Ge3Si2C [Cm]; DFT-PBEsol (remark: doubtful: the cell's symmetry or starting geometry may have kept it from a lower structure); electronic density of states near the Fermi level (within about 0.4 eV) 0.110 states/eV per atom
ZrMoSe$_{2}$Te$_{2}$ [No. 6], in the unit cell of TiMoSe$_{2}$Te$_{2}$; DFT-PBE; electronic density of states near the Fermi level (within about 0.4 eV) 0.643 states/eV per atom